Computed values

MgNiRh2 (100) [I-4m2], 7.5 Å film by HSE06 (remark: doubtful: it includes the strain energy of another functional's geometry) → surface formation energy 1.85 J m-2